Calculated properties

According to PET-OMat-S (machine-learned potential), Ag3Cu3SnSb (space group Pmm2) (at 4 GPa) has a volume per atom of 16.6 Å³ per atom.